Relaxed structures from a DFT study of these cases:
- an O vacancy with added Cl near the interface of Si4O5N2 on Si(001)
- an O vacancy near the interface of Si4O5N2 on Si(001)

They can include metastable forms and reference structures, such as a clean host or a free molecule. Learned potentials proposed many of the starting structures, and made any amorphous part.

A periodic cell (ClH6N22O53Si154, charge -1), relaxed in r2SCAN:
236
Lattice="11.5491 0 0 0 11.5491 0 -0.5436 -0.5228 28.8671" pbc="T T T"
O 10.913 7.306 0.149
O 0.398 11.345 0.301
O 3.308 11.334 0.345
Si 10.302 11.416 0.495
Si 2.185 3.551 0.638
Si 9.296 3.837 0.585
O 5.136 6.016 0.602
Si 4.95 11.255 0.647
Si 4.565 7.528 0.672
Si 5.183 3.273 0.83
Si 9.477 7.446 1.005
Si 2.266 7.585 1.032
Si 1.844 11.351 1.13
Si 9.559 1.782 1.816
O 5.544 8.061 1.861
Si 5.463 5.224 2.043
Si 1.787 5.514 2.02
Si 9.551 9.578 1.96
Si 5.482 1.457 2.151
Si 1.829 1.83 2.231
Si 9.376 5.516 2.233
Si 5.531 9.657 2.3
Si 1.817 9.423 2.388
Si 7.582 1.718 3.271
Si 11.349 1.855 3.416
Si 7.385 5.601 3.419
Si 11.401 5.551 3.431
Si 7.616 9.649 3.393
Si 3.641 5.551 3.51
Si 11.335 9.454 3.516
Si 3.687 1.723 3.635
Si 3.685 9.565 3.749
Si 7.494 3.647 4.74
Si 7.493 7.606 4.707
Si 7.579 -0.07 4.823
Si 11.352 7.494 4.811
Si 11.361 11.445 4.785
Si 3.693 3.681 4.923
Si 11.373 3.698 4.865
Si 3.692 7.507 4.875
Si 3.635 11.447 5.058
Si 9.404 7.527 6.134
Si 9.476 -0.11 6.193
Si 1.74 3.679 6.243
Si 5.641 3.667 6.222
Si 9.411 3.696 6.169
Si 1.73 7.531 6.187
Si 5.635 7.552 6.185
Si 5.652 11.425 6.225
Si 1.661 11.433 6.259
Si 9.415 5.628 7.541
Si 1.704 9.471 7.536
Si 9.444 9.473 7.507
Si 1.719 1.778 7.619
Si 5.624 1.762 7.602
Si 9.454 1.786 7.573
Si 1.74 5.627 7.579
Si 5.645 5.624 7.554
Si 5.612 9.479 7.552
Si 7.54 1.747 8.947
Si 3.674 1.754 8.929
Si 3.693 5.634 8.916
Si 7.531 5.627 8.949
Si 11.35 5.635 8.925
Si 3.643 9.494 8.872
Si 7.538 9.483 8.904
Si 11.354 9.481 8.905
Si 11.36 1.779 8.965
Si -0.178 -0.166 10.313
Si 3.652 -0.171 10.287
Si 7.527 -0.176 10.323
Si -0.177 3.702 10.292
Si 3.68 3.682 10.265
Si 7.528 3.674 10.268
Si -0.174 7.587 10.277
Si 3.656 7.596 10.257
Si 7.531 7.582 10.279
Si 1.762 3.677 11.639
Si 5.607 3.682 11.614
Si 9.438 3.657 11.615
Si 9.46 7.604 11.63
Si 5.583 7.655 11.605
Si 1.756 -0.175 11.693
Si 5.562 -0.176 11.658
Si 9.459 -0.17 11.691
Si 1.746 7.558 11.662
Si 5.546 5.687 12.835
Si 9.493 5.622 12.854
Si 1.733 1.765 13.047
Si 5.56 1.752 12.994
Si 9.446 1.765 13.035
Si 1.755 5.595 12.984
Si 1.795 9.459 13.091
Si 5.599 9.512 13.117
Si 9.459 9.477 13.094
Si 7.52 5.797 14.038
Si 7.483 1.741 14.349
Si -0.212 5.487 14.284
Si 3.714 5.68 14.299
Si -0.196 1.726 14.435
Si 3.669 1.823 14.405
Si -0.145 9.372 14.437
Si 3.699 9.426 14.543
Si 7.547 9.621 14.507
Si 7.321 3.869 15.261
Si 7.527 7.56 15.61
Si 3.613 3.804 15.722
Si -0.02 7.35 15.651
Si -0.197 -0.239 15.784
Si 3.71 -0.091 15.775
Si -0.255 3.634 15.827
Si 3.647 7.43 15.889
Si 7.624 0.007 16.018
Si 9.063 3.869 16.714
Si 5.618 4.459 16.776
Si 9.512 7.106 16.774
Si 5.732 6.817 16.925
Si 1.727 0.182 16.999
H 1.708 1.679 17.014
Si 1.721 4.428 17.022
Si 5.573 0.019 17.233
Si 1.718 6.874 17.185
N 9.225 5.444 17.38
Si 9.671 -0.05 17.456
O 8.301 2.773 17.758
O 5.375 10.153 18.1
O 6.046 3.977 18.331
N 5.64 1.372 18.394
N 9.779 7.608 18.448
O 9.464 10.218 18.441
O 10.217 1.12 18.506
O 1.992 3.692 18.495
O 6.218 6.977 18.502
Si 6.898 2.617 18.579
Si 9.621 5.97 18.93
O 3.299 8.769 19.226
Si 1.809 -0.03 19.331
Si 9.373 8.929 19.424
Si 4.398 9.97 19.396
N 3.54 -0.073 19.546
O 10.988 5.278 19.451
Si 4.523 1.34 19.753
N 1.018 1.511 19.923
Si 7.083 7.06 19.868
Si 10.841 1.363 20.003
Si 1.911 3.054 19.978
N 7.776 8.649 19.991
O 7.397 2.309 20.083
N 8.41 5.904 20.119
N 1.126 10.059 20.084
Si 1.992 8.521 20.205
O 1.187 7.074 20.381
N 3.465 2.533 20.55
Si 0.371 5.669 20.72
O 5.364 9.677 20.665
O 7.517 -0.323 20.794
O 10.31 9.083 20.793
O 10.536 0.059 20.902
O 10.126 2.548 20.862
O 1.31 4.313 20.921
H 6.099 6.865 20.937
Si 6.952 9.724 21.013
Si 7.03 1.176 21.205
Si -0.179 10.266 21.198
N 5.349 1.159 21.311
Si 8.98 5.645 21.716
Si 3.86 1.606 22.041
N 10.728 5.886 21.997
Cl 2.848 8.588 22.045
H 2.876 0.519 22.06
Si 9.243 2.67 22.241
O 8.617 4.158 22.248
O 7.987 1.646 22.425
O 8.067 6.684 22.569
O 7.201 9.245 22.563
O 0.405 10.452 22.716
Si 7.184 7.808 23.313
O 5.607 7.387 23.428
O 10.178 2.405 23.53
O 3.95 2.025 23.623
H 1.458 5.036 23.668
Si 10.956 6.195 23.684
O 10.767 7.787 24.018
Si 0.989 10.901 24.185
H 7.062 4.401 24.331
N 0.855 5.516 24.322
O 2.509 -0.074 24.366
O 9.665 5.564 24.462
O 3.23 8.028 24.523
O 0.075 0.573 24.722
Si 4.718 7.477 24.777
Si 3.578 1.037 24.901
Si 10.473 1.676 24.937
N 7.822 7.76 24.914
N 0.877 9.479 25.142
N 7.123 4.946 25.181
Si 8.388 6.098 25.309
Si 10.888 8.764 25.311
O 4.904 0.268 25.436
O 4.611 5.989 25.437
O 9.781 9.933 25.417
O 9.183 0.933 25.585
Si 2.17 8.504 25.654
N 5.384 8.616 25.872
O 10.94 2.815 25.971
Si 1.337 5.564 25.984
Si 7.065 8.834 26.049
N 7.267 10.555 26.033
O 3.028 1.963 26.111
Si 5.759 5.117 26.201
Si 8.894 11.028 26.235
O 1.779 7.082 26.332
O 2.472 4.479 26.397
Si 5.927 -0.083 26.665
O 10.851 7.909 26.68
O 2.942 9.405 26.741
N 5.104 3.651 26.807
N 8.861 6.151 26.94
Si 3.399 3.288 27.006
N -0.013 5.254 27.006
Si 4.452 9.109 27.213
O 6.497 1.289 27.314
Si -0.415 3.619 27.347
Si 10.448 6.515 27.412
O 6.303 6.012 27.453
O 7.474 8.378 27.562
O 9.235 11.023 27.826
Si 6.078 2.736 27.946
N 5.107 10.546 27.907
Si 7.634 6.791 27.958
O 0.718 2.827 28.176
O 4.385 7.885 28.248
O 9.894 3.604 28.351
O 7.431 3.434 28.49
H 1.193 7.316 28.552
N 3.184 2.977 28.722

A periodic cell (ClH6N22O53Si154, charge +1), relaxed in r2SCAN:
236
Lattice="11.5491 0 0 0 11.5491 0 -0.5436 -0.5228 28.8671" pbc="T T T"
O 10.922 7.311 0.154
O 0.405 11.353 0.309
O 3.316 11.345 0.353
Si 10.31 11.424 0.497
Si 2.192 3.559 0.64
Si 9.302 3.847 0.589
O 5.148 6.026 0.609
Si 4.573 7.537 0.68
Si 4.957 11.264 0.652
Si 5.192 3.282 0.833
Si 9.484 7.451 1.006
Si 2.271 7.598 1.032
Si 1.852 11.36 1.134
Si 9.563 1.79 1.817
O 5.538 8.067 1.883
Si 5.47 5.232 2.047
Si 1.789 5.526 2.018
Si 9.556 9.586 1.959
Si 5.486 1.466 2.157
Si 1.833 1.839 2.235
Si 9.38 5.524 2.238
Si 5.533 9.666 2.306
Si 1.822 9.433 2.394
Si 7.587 1.729 3.27
Si 11.35 1.866 3.416
Si 7.388 5.612 3.421
Si 11.404 5.562 3.43
Si 7.621 9.658 3.392
Si 3.642 5.561 3.507
Si 11.336 9.465 3.518
Si 3.69 1.734 3.638
Si 3.688 9.579 3.758
Si 7.496 3.657 4.737
Si 7.494 7.617 4.704
Si 7.58 -0.059 4.821
Si 11.352 7.504 4.809
Si 11.358 11.458 4.788
Si 3.693 3.693 4.922
Si 11.374 3.709 4.863
Si 3.693 7.517 4.873
Si 3.636 -0.086 5.065
Si 9.402 7.537 6.13
Si 5.658 -0.11 6.228
Si 9.47 -0.097 6.197
Si 1.739 3.69 6.239
Si 5.641 3.68 6.217
Si 9.409 3.708 6.165
Si 1.73 7.54 6.182
Si 5.635 7.563 6.181
Si 1.659 -0.103 6.26
Si 5.643 5.635 7.549
Si 9.411 5.639 7.536
Si 1.7 9.48 7.529
Si 5.61 9.487 7.548
Si 9.437 9.481 7.503
Si 1.716 1.792 7.618
Si 5.627 1.781 7.603
Si 9.445 1.804 7.574
Si 1.737 5.638 7.574
Si 3.675 1.764 8.922
Si 3.691 5.643 8.908
Si 7.526 5.642 8.946
Si 11.345 5.643 8.917
Si 3.639 9.503 8.861
Si 7.533 9.492 8.902
Si 11.349 9.49 8.894
Si 7.535 1.777 8.961
Si 11.354 1.789 8.958
Si 3.65 7.605 10.244
Si -0.184 -0.159 10.299
Si 3.65 -0.164 10.273
Si 7.524 -0.162 10.31
Si -0.188 3.712 10.283
Si 3.677 3.693 10.258
Si 7.519 3.713 10.294
Si -0.185 7.595 10.264
Si 7.524 7.588 10.281
Si 5.561 -0.162 11.638
Si 1.753 3.666 11.619
Si 5.581 3.701 11.637
Si 9.445 3.671 11.632
Si 1.736 7.569 11.641
Si 9.459 7.619 11.628
Si 5.567 7.675 11.603
Si 1.751 -0.166 11.671
Si 9.453 -0.157 11.674
Si 1.732 5.596 12.945
Si 9.478 5.647 12.869
Si 5.532 5.724 12.856
Si 1.721 1.763 13.034
Si 5.563 1.75 12.986
Si 9.43 1.765 13.031
Si 1.792 9.466 13.065
Si 5.613 9.534 13.101
Si 9.442 9.496 13.079
Si 7.509 5.798 14.059
Si -0.199 5.448 14.287
Si 3.65 5.658 14.309
Si -0.21 1.696 14.415
Si 7.474 1.722 14.354
Si 3.664 1.788 14.375
Si -0.15 9.436 14.401
Si 3.698 9.486 14.504
Si 7.546 9.646 14.511
Si 7.311 3.852 15.254
Si -0.107 7.413 15.6
Si 7.542 7.581 15.602
Si 3.643 3.749 15.7
Si -0.213 -0.23 15.806
Si 3.7 -0.079 15.795
Si 11.242 3.581 15.82
Si 3.792 7.523 15.876
Si 7.615 0.005 16.041
Si 1.8 6.592 16.62
Si 9.024 3.854 16.74
Si 5.622 4.43 16.788
Si 9.475 7.084 16.818
Si 1.714 0.169 17.021
H 1.694 1.671 17.017
Si 1.715 4.172 16.992
Si 5.806 6.777 16.954
Si 5.561 0.003 17.25
N 9.2 5.432 17.393
Si 9.657 -0.059 17.481
O 8.279 2.757 17.771
O 5.332 10.117 18.076
O 6.025 3.95 18.335
N 5.626 1.345 18.413
O 9.469 10.194 18.445
O 10.211 1.114 18.517
O 2.004 3.685 18.523
O 6.227 6.948 18.525
N 9.792 7.591 18.464
Si 6.879 2.59 18.605
Si 9.616 5.947 18.953
O 3.237 8.746 19.198
Si 1.799 -0.036 19.363
O 10.993 5.245 19.425
Si 9.37 8.919 19.448
Si 4.368 9.937 19.384
N 3.529 -0.099 19.554
Si 4.517 1.309 19.784
N 1.009 1.507 19.935
Si 7.088 7.041 19.908
Si 10.827 1.36 20.022
Si 1.915 3.036 20.019
N 7.769 8.635 19.994
O 7.381 2.3 20.101
N 8.413 5.887 20.135
N 1.118 10.056 20.113
O 1.182 7.061 20.171
Si 1.973 8.525 20.241
N 3.465 2.512 20.569
O 5.34 9.628 20.642
Si 0.373 5.67 20.691
O 7.491 -0.336 20.776
O 10.312 9.074 20.808
O 10.52 0.051 20.908
O 10.118 2.55 20.867
O 1.322 4.324 20.913
H 6.084 6.842 20.954
Si 6.929 9.711 21.015
Si 7.027 1.16 21.227
Si -0.191 10.267 21.235
N 5.343 1.132 21.332
Si 8.994 5.652 21.743
N 10.754 5.914 21.978
H 2.873 0.509 22.076
Si 3.863 1.591 22.076
Cl 2.785 8.442 22.067
Si 9.247 2.669 22.26
O 8.632 4.162 22.258
O 7.994 1.635 22.43
O 8.07 6.713 22.545
O 7.183 9.251 22.559
O 0.415 10.462 22.732
Si 7.184 7.816 23.326
O 5.61 7.393 23.433
O 10.192 2.404 23.533
O 3.956 2.026 23.642
H 1.387 4.909 23.701
Si 10.979 6.212 23.686
O 10.798 7.8 24.02
Si 0.999 10.914 24.213
H 7.067 4.402 24.334
N 0.871 5.524 24.317
O 2.522 -0.07 24.373
O 9.662 5.584 24.422
O 3.246 8.056 24.528
O 0.088 0.59 24.733
Si 4.728 7.485 24.791
Si 3.587 1.036 24.927
N 7.835 7.769 24.914
Si 10.48 1.685 24.953
N 7.129 4.957 25.176
N 0.89 9.49 25.157
Si 8.398 6.102 25.309
Si 10.901 8.773 25.323
O 4.917 0.27 25.447
O 4.615 5.997 25.443
O 9.793 9.942 25.415
O 9.189 0.939 25.586
Si 2.185 8.516 25.666
N 5.399 8.621 25.883
O 10.939 2.834 25.975
Si 1.349 5.568 25.986
N 7.279 10.56 26.037
O 3.033 1.963 26.129
Si 7.079 8.841 26.058
Si 5.767 5.123 26.203
Si 8.905 11.035 26.239
O 1.787 7.088 26.323
O 2.481 4.479 26.391
Si 5.942 -0.077 26.676
O 10.86 7.916 26.686
N 5.113 3.656 26.81
O 2.956 9.409 26.757
N 8.878 6.151 26.935
Si 3.408 3.295 27.014
N 0.002 5.262 27.012
Si 4.469 9.115 27.225
O 6.512 1.296 27.32
Si -0.405 3.63 27.357
Si 10.461 6.52 27.418
O 6.316 6.019 27.452
O 7.497 8.38 27.564
O 9.248 11.032 27.829
Si 6.089 2.743 27.949
N 5.122 10.553 27.918
Si 7.648 6.791 27.956
O 0.729 2.829 28.177
O 4.406 7.893 28.262
O 9.909 3.618 28.366
O 7.441 3.446 28.491
H 1.199 7.336 28.554
N 3.193 2.99 28.73

A periodic cell (ClH6N22O53Si154, charge +1), relaxed in r2SCAN:
236
Lattice="11.5491 0 0 0 11.5491 0 -0.5436 -0.5228 28.8671" pbc="T T T"
O 10.905 7.321 0.187
O 3.301 11.334 0.325
O 0.389 11.357 0.295
Si 10.296 11.435 0.494
Si 2.194 3.562 0.641
Si 9.29 3.865 0.594
O 5.151 6.033 0.592
Si 4.943 11.265 0.631
Si 4.567 7.542 0.654
Si 5.205 3.298 0.827
Si 9.456 7.462 1.021
Si 2.267 7.591 1.012
Si 1.84 11.356 1.115
Si 9.553 1.799 1.813
O 5.55 8.08 1.839
Si 5.466 5.247 2.04
Si 1.78 5.527 2.011
Si 9.539 9.597 1.959
Si 5.484 1.469 2.134
Si 1.828 1.834 2.221
Si 9.356 5.532 2.249
Si 5.527 9.67 2.288
Si 1.809 9.426 2.371
Si 7.579 1.725 3.263
Si 11.348 1.863 3.407
Si 7.372 5.616 3.431
Si 11.394 5.561 3.424
Si 7.608 9.66 3.389
Si 3.635 5.562 3.497
Si 11.329 9.458 3.506
Si 3.688 1.73 3.621
Si 3.677 9.567 3.733
Si 7.488 3.652 4.732
Si 7.487 7.619 4.708
Si 7.575 -0.062 4.816
Si 11.347 7.501 4.805
Si 11.357 11.449 4.774
Si 3.69 3.689 4.907
Si 11.371 3.705 4.854
Si 3.687 7.513 4.866
Si 3.631 11.45 5.039
Si 9.4 7.53 6.13
Si 9.473 -0.11 6.184
Si 1.739 3.682 6.229
Si 5.634 3.67 6.208
Si 9.407 3.699 6.157
Si 1.726 7.533 6.179
Si 5.627 7.556 6.179
Si 1.66 11.433 6.243
Si 5.646 11.423 6.209
Si 5.64 5.624 7.543
Si 9.411 5.626 7.534
Si 1.702 9.473 7.525
Si 5.606 9.48 7.542
Si 9.439 9.475 7.501
Si 1.717 1.777 7.6
Si 5.615 1.76 7.578
Si 9.449 1.789 7.559
Si 1.737 5.627 7.569
Si 3.673 1.744 8.906
Si 7.527 1.746 8.921
Si 11.359 1.772 8.945
Si 3.691 5.628 8.905
Si 7.524 5.623 8.941
Si 11.347 5.626 8.917
Si 3.64 9.492 8.861
Si 7.53 9.482 8.895
Si 11.352 9.48 8.893
Si 3.68 3.667 10.242
Si 3.655 7.592 10.242
Si -0.178 -0.167 10.299
Si 3.657 -0.173 10.272
Si 7.521 -0.169 10.302
Si -0.181 3.686 10.279
Si 7.51 3.663 10.252
Si -0.179 7.581 10.261
Si 7.524 7.577 10.269
Si 5.567 -0.167 11.646
Si 1.769 3.64 11.615
Si 9.423 3.615 11.588
Si 5.591 3.663 11.611
Si 1.744 7.552 11.642
Si 9.457 7.6 11.616
Si 5.575 7.659 11.601
Si 1.761 -0.177 11.671
Si 9.451 -0.166 11.666
Si 9.449 5.587 12.794
Si 5.541 5.679 12.815
Si 1.748 5.568 12.936
Si 1.747 1.744 13.049
Si 5.566 1.742 13.01
Si 9.436 1.743 13.043
Si 1.801 9.457 13.063
Si 5.62 9.525 13.103
Si 9.443 9.489 13.065
Si 7.507 5.763 14.025
Si -0.245 5.374 14.183
Si 3.701 5.634 14.277
Si -0.185 1.673 14.422
Si 7.48 1.721 14.38
Si 3.676 1.776 14.428
Si -0.151 9.416 14.383
Si 3.71 9.477 14.51
Si 7.559 9.633 14.514
Si 7.336 3.857 15.284
Si -0.165 7.31 15.425
Si 7.542 7.544 15.564
Si 3.651 3.768 15.731
Si -0.175 -0.251 15.825
Si -0.289 3.575 15.804
Si 3.814 7.473 15.809
Si 3.725 -0.109 15.853
Si 7.625 -0.005 16.064
Si 1.764 6.664 16.59
Si 9.07 3.864 16.754
Si 5.641 4.444 16.809
Si 9.484 7.073 16.773
Si 1.708 4.233 17.014
Si 5.819 6.79 16.955
Si 1.737 0.165 17.085
H 1.722 1.667 17.086
Si 5.589 -0.022 17.328
N 9.306 5.426 17.431
Si 9.688 -0.007 17.48
O 8.317 2.762 17.782
Cl 1.078 8.327 18.024
O 5.369 10.134 18.244
N 5.665 1.369 18.442
O 6.062 3.97 18.36
N 9.716 7.658 18.408
O 10.274 1.159 18.523
O 6.306 7 18.51
O 9.485 10.273 18.476
Si 6.921 2.614 18.619
O 1.976 3.747 18.557
Si 9.692 6.033 18.963
Si 9.373 8.973 19.428
Si 1.86 0.03 19.453
O 11.159 5.542 19.466
N 3.58 -0.047 19.64
O 3.429 8.719 19.649
Si 4.457 10.005 19.598
Si 4.563 1.378 19.812
Si 7.142 7.088 19.905
Si 10.862 1.394 20.037
N 1.047 1.557 19.994
Si 1.857 8.545 19.975
N 7.798 8.696 20.044
O 7.431 2.339 20.119
Si 1.939 3.095 20.053
N 8.49 5.946 20.146
N 1.249 10.123 20.299
N 3.499 2.577 20.584
O 1.38 7.162 20.706
O 10.394 9.086 20.749
O 7.573 -0.271 20.834
Si 0.44 5.744 20.849
O 10.561 0.071 20.91
O 10.151 2.58 20.888
H 6.133 6.86 20.939
O 5.424 9.756 20.861
O 1.346 4.362 20.979
Si 7.032 9.779 21.113
Si 7.07 1.22 21.259
Si -0.168 10.292 21.28
N 5.387 1.214 21.361
Si 9.015 5.683 21.76
N 10.756 5.916 22.05
H 2.916 0.57 22.094
Si 3.898 1.659 22.097
Si 9.275 2.713 22.281
O 8.638 4.194 22.259
O 8.023 1.69 22.472
O 8.095 6.742 22.561
O 7.337 9.309 22.64
O 0.38 10.476 22.791
Si 7.231 7.85 23.349
O 5.642 7.471 23.375
O 10.222 2.456 23.555
O 3.96 2.083 23.665
H 1.179 4.675 23.807
Si 10.967 6.196 23.751
O 10.824 7.781 24.094
H 7.083 4.399 24.347
N 0.865 5.485 24.327
O 3.225 8.128 24.343
Si 0.976 10.961 24.256
O 2.502 -0.021 24.367
O 9.641 5.571 24.461
Si 4.704 7.542 24.698
O 0.079 0.638 24.782
Si 3.579 1.071 24.932
N 7.84 7.773 24.944
Si 10.461 1.727 24.982
N 7.109 4.978 25.174
N 0.877 9.528 25.169
Si 8.384 6.108 25.34
O 4.903 0.288 25.43
O 4.599 6.051 25.368
Si 10.904 8.794 25.37
O 9.789 9.959 25.427
O 9.167 0.96 25.581
Si 2.2 8.542 25.558
N 5.378 8.638 25.836
O 10.894 2.882 26.007
Si 1.353 5.584 25.988
N 7.265 10.574 26.029
O 3.022 1.986 26.14
Si 7.057 8.854 26.058
Si 5.729 5.169 26.169
O 1.803 7.116 26.218
Si 8.888 11.053 26.238
O 2.483 4.507 26.41
Si 5.925 -0.061 26.663
O 10.863 7.957 26.745
O 2.967 9.417 26.664
N 5.099 3.696 26.796
Si 3.405 3.316 27.025
N 0.013 5.303 27.037
N 8.871 6.175 26.962
Si 4.456 9.121 27.188
O 6.485 1.32 27.3
Si -0.403 3.671 27.386
O 6.29 6.061 27.417
Si 10.456 6.548 27.451
O 7.455 8.403 27.573
O 9.226 -0.494 27.827
Si 6.089 2.777 27.927
N 5.104 10.556 27.894
Si 7.621 6.813 27.964
O 0.741 2.848 28.165
O 4.364 7.901 28.224
O 7.461 3.458 28.448
O 9.935 3.67 28.423
H 1.208 7.321 28.524
N 3.198 3.001 28.735

A periodic cell (ClH6N22O53Si154, net moment 1 μB), relaxed in r2SCAN:
236
Lattice="11.5491 0 0 0 11.5491 0 -0.5436 -0.5228 28.8671" pbc="T T T"
O 10.904 7.306 0.177
O 0.388 11.333 0.292
O 3.301 11.311 0.324
Si 10.293 11.415 0.491
Si 2.192 3.543 0.629
Si 9.291 3.848 0.596
O 5.153 6.012 0.59
Si 4.944 11.245 0.63
Si 4.569 7.521 0.652
Si 5.205 3.279 0.821
Si 9.457 7.441 1.014
Si 2.268 7.567 1.011
Si 1.839 11.333 1.113
Si 9.555 1.779 1.812
O 5.555 8.059 1.833
Si 5.466 5.225 2.039
Si 1.78 5.502 2.009
Si 9.539 9.574 1.957
Si 5.484 1.45 2.129
Si 1.828 1.813 2.214
Si 9.352 5.514 2.249
Si 5.528 9.649 2.287
Si 1.81 9.402 2.369
Si 7.579 1.701 3.263
Si 11.35 1.839 3.405
Si 11.394 5.535 3.422
Si 7.371 5.592 3.434
Si 7.608 9.635 3.391
Si 3.635 5.535 3.497
Si 11.331 9.432 3.503
Si 3.687 1.706 3.617
Si 3.679 9.541 3.731
Si 7.49 3.626 4.737
Si 7.488 7.594 4.712
Si 7.577 -0.087 4.818
Si 11.35 7.474 4.804
Si 11.361 11.422 4.772
Si 3.692 3.661 4.909
Si 11.373 3.679 4.856
Si 3.689 7.487 4.866
Si 3.634 11.425 5.037
Si 9.404 7.5 6.131
Si 5.636 3.64 6.214
Si 1.741 3.653 6.232
Si 9.41 3.669 6.161
Si 1.728 7.504 6.18
Si 5.628 7.527 6.182
Si 1.663 11.404 6.243
Si 5.648 11.395 6.21
Si 9.478 11.41 6.183
Si 5.644 5.596 7.548
Si 9.416 5.598 7.538
Si 1.707 9.444 7.527
Si 9.447 9.444 7.5
Si 5.609 9.451 7.544
Si 1.72 1.746 7.604
Si 5.619 1.728 7.585
Si 9.456 1.755 7.561
Si 1.741 5.598 7.573
Si 3.675 1.712 8.913
Si 7.536 1.705 8.925
Si 3.695 5.598 8.912
Si 7.53 5.592 8.946
Si 11.353 5.597 8.923
Si 7.537 9.445 8.891
Si 11.358 9.447 8.898
Si 3.644 9.459 8.866
Si 11.364 1.74 8.952
Si 3.684 3.636 10.248
Si 7.521 3.625 10.249
Si -0.172 3.656 10.285
Si 7.532 7.549 10.275
Si -0.169 7.551 10.272
Si 3.66 7.561 10.252
Si -0.172 11.347 10.307
Si 3.658 11.341 10.28
Si 7.53 11.333 10.306
Si 1.774 3.617 11.626
Si 5.604 3.625 11.603
Si 9.43 3.588 11.591
Si 5.584 7.619 11.607
Si 9.465 7.569 11.624
Si 5.573 11.33 11.647
Si 9.459 -0.212 11.675
Si 1.752 7.515 11.659
Si 1.765 11.333 11.686
Si 5.548 5.633 12.81
Si 9.468 5.558 12.805
Si 5.577 1.696 12.992
Si 9.441 1.708 13.034
Si 1.763 5.536 12.963
Si 1.753 1.712 13.051
Si 1.803 9.419 13.085
Si 9.461 9.448 13.091
Si 5.61 9.482 13.121
Si 7.515 5.74 14.015
Si -0.233 5.367 14.209
Si 3.722 5.594 14.289
Si -0.19 1.642 14.417
Si 3.697 1.722 14.413
Si 7.485 1.696 14.368
Si -0.136 9.357 14.43
Si 3.702 9.413 14.547
Si 7.557 9.6 14.518
Si 7.349 3.834 15.271
Si -0.122 7.257 15.514
Si 7.529 7.513 15.567
Si 3.688 3.699 15.709
Si -0.164 -0.269 15.83
Si -0.273 3.543 15.793
Si 3.758 7.395 15.842
Si 3.71 -0.147 15.858
Si 7.625 -0.023 16.057
Si 9.085 3.842 16.737
Si 1.759 6.509 16.679
Si 5.656 4.42 16.795
Si 9.477 7.063 16.768
Si 5.793 6.771 16.947
H 1.743 1.687 17.041
Si 1.748 4.17 16.953
Si 1.732 0.189 17.103
Si 5.583 -0.029 17.318
N 9.273 5.409 17.416
Si 9.688 -0.018 17.48
O 8.33 2.738 17.767
Cl 0.934 8.758 17.967
O 5.364 10.137 18.243
N 5.67 1.365 18.431
O 6.085 3.961 18.352
N 9.688 7.638 18.418
O 10.28 1.143 18.528
O 2.002 3.705 18.518
O 6.291 6.984 18.505
O 9.437 10.268 18.474
Si 6.935 2.6 18.604
Si 9.655 6.008 18.948
Si 9.361 8.966 19.427
Si 1.849 0.074 19.478
O 11.103 5.479 19.451
N 3.577 -0.024 19.633
O 3.359 8.756 19.582
Si 4.42 10.008 19.575
Si 4.565 1.39 19.799
Si 7.123 7.075 19.897
Si 1.761 8.632 19.85
Si 10.858 1.416 20.04
N 1.038 1.598 20.016
Si 1.947 3.125 20.029
O 7.444 2.32 20.106
N 8.46 5.923 20.144
N 7.786 8.679 20.051
N 1.26 10.206 20.38
N 3.503 2.594 20.58
O 1.295 7.221 20.563
O 10.386 9.124 20.742
O 7.549 -0.288 20.839
Si 0.428 5.778 20.782
O 5.388 9.732 20.84
O 10.537 0.114 20.94
O 10.14 2.609 20.88
O 1.372 4.422 20.936
H 6.118 6.852 20.937
Si 6.996 9.762 21.099
Si 7.066 1.212 21.249
Si -0.186 10.332 21.297
N 5.386 1.224 21.354
Si 9.015 5.678 21.746
N 10.76 5.929 22.024
H 2.91 0.581 22.086
Si 3.894 1.667 22.082
Si 9.272 2.711 22.275
O 8.645 4.197 22.281
O 8.019 1.688 22.463
O 8.1 6.735 22.562
O 7.296 9.299 22.636
O 0.302 10.493 22.836
Si 7.222 7.838 23.337
O 5.636 7.44 23.377
O 10.22 2.427 23.548
O 3.96 2.077 23.66
H 1.266 4.755 23.744
Si 10.972 6.197 23.724
O 10.823 7.78 24.082
H 7.082 4.402 24.327
N 0.865 5.485 24.319
O 3.221 8.111 24.347
Si 0.958 10.962 24.27
O 2.49 -0.027 24.36
O 9.655 5.572 24.457
Si 4.7 7.522 24.696
O 0.085 0.642 24.84
Si 3.574 1.061 24.917
N 7.836 7.764 24.934
Si 10.448 1.719 24.985
N 7.114 4.968 25.164
N 0.877 9.521 25.178
Si 8.389 6.102 25.324
O 4.893 0.27 25.426
O 4.597 6.032 25.37
Si 10.903 8.786 25.361
O 9.785 9.948 25.426
O 9.152 0.947 25.576
Si 2.197 8.53 25.56
N 5.375 8.62 25.834
O 10.85 2.884 26.011
Si 1.352 5.574 25.978
N 7.259 10.558 26.026
O 3.024 1.974 26.132
Si 7.055 8.838 26.05
Si 5.735 5.153 26.162
O 1.806 7.104 26.225
Si 8.881 11.039 26.235
O 2.483 4.495 26.402
Si 5.917 -0.079 26.656
O 10.861 7.946 26.736
O 2.968 9.403 26.666
N 5.102 3.681 26.79
Si 3.406 3.304 27.014
N 0.013 5.293 27.028
N 8.871 6.162 26.951
Si 4.456 9.102 27.187
O 6.477 1.301 27.294
Si -0.41 3.665 27.384
O 6.292 6.04 27.414
Si 10.455 6.537 27.44
O 7.453 8.386 27.566
O 9.222 11.041 27.825
Si 6.09 2.76 27.921
N 5.104 10.538 27.892
Si 7.623 6.797 27.955
O 0.741 2.835 28.149
O 4.364 7.88 28.222
O 7.47 3.431 28.437
O 9.947 3.675 28.444
H 1.209 7.295 28.523
N 3.198 2.985 28.726
